- Ni₂MoGe₃ (Pmc2₁): HSE06 DOS within ~0.4 eV of E_F 0.207 states/eV per atom
- Ti₃V₂CN₄ (I4mm), neutral point defect v_V (next to 6 N), 50-atom host supercell: HSE03 DOS within ~0.4 eV of E_F 0.375 states/eV per atom
- Hf2IrSi2, (100) film, about 8 Å thick (on the ordered crystal's own axes), with Ru for the outermost Ir: r²SCAN workfunction 4.35 eV
- (010)-oriented ScO₂ surface (C2/m), film 5.0 angstroms in thickness: r²SCAN ionization energy 4.52 eV
- (110)-oriented Fe₄Co₅ surface (I4/mmm), film 11.9 angstroms in thickness: r²SCAN DOS within ~0.2 eV of E_F 0.600 states/eV per atom, spin polarization near the Fermi level -56.50 %, maximum atom-resolved spin moment 3.125 μ_B
- (110)-oriented Y₂CuGa surface (P4/mmm), film 7.3 angstroms in thickness: r²SCAN workfunction 3.46 eV
- RbNaMgO₂ (C2/c): PBEsol average volume per atom 15.8 A^3/atom
- HfMnIrRh (F-43m), neutral Hf-on-Rh antisite, 32-atom cell: PBEsol+DMFT maximum PM-phase persistent d-shell moment 3.923 μ_B, instantaneous d-shell moment (maximum over sites) 4.027 μ_B
- Zn₄SeTe₃ (P4̄3m): HSE12 theoretical largest energy gap near the Fermi level 2.327 eV, theoretical HOMO-LUMO gap 2.327 eV
- (101̄0)-oriented YPd₂Sn surface (P6₃/mmc), film 3.9 angstroms in thickness: HSE06 (remark: doubtful) DOS within ~0.2 eV of E_F 0.404 states/eV per atom
- vacancy-ordered double perovskite Rb₂ZrCl₆, neutral point defect Clᵢ, 36-atom host supercell: r²SCAN+D3(BJ) theoretical largest energy gap near the Fermi level 2.520 eV, theoretical HOMO-LUMO gap 0.751 eV
- TiV₅ (P2/m): HSE06 DOS within ~0.4 eV of E_F 1.100 states/eV per atom
- Sc2PAs (R-3m), (11-20) surface, 3.8 Å film: SCAN+rVV10 electron affinity (EA) 3.88 eV
- (001)-oriented CaLa₂Ni₄Ga₂ surface (C2/m), film 8.0 angstroms in thickness: r²SCAN mean nearest-neighbor separation 2.558 Å, film thickness measured between the outermost atomic centers 6.172 Å, shortest nearest-neighbor distance 2.418 Å
- Zr2V3Ir (P63/mmc): PBEsol elastic stiffness constant C33 271.7 GPa, elastic stiffness constant C44 63.88 GPa, Poisson's ratio ν_H in the Hill approximation 0.354, aggregate compressional wave velocity V_P 5.460 km/s, transverse sound velocity v_t of the polycrystalline aggregate 2.599 km/s, θ_D from elastic constants 344.8 K
- MgCd2Zn3S6 (P31m): AM05 theoretical band gap E_g 1.96 eV